VCrPt6 in P4/mmm, Ag substituting for Pt (next to 8 Pt and 4 V), 1 in 24
functional: PBEsol+DMFT
max. long-lived d moment (PM state): 3.779 μB
maximum instantaneous local moment of a d shell: 3.961 μB